Calculated properties

r²SCAN with semicore states run on amorphous InGaZnO4 (cooled at 3 K/ps), Zn atom (bonded to 5 O at 1.94 to 2.39 Å), defect-free, quenched sample 1 (remark: such values missed their lab check; a learned potential made the glass) finished: ⁶⁷Zn quadrupolar coupling constant C_Q = -20.3 MHz